DFT results

NbWB2 (Amm2), (010) face, 4.8 Å thin film | GGA-PBE (remark: doubtful: it includes the strain energy of another functional's geometry) | surface energy 3.86 J m-2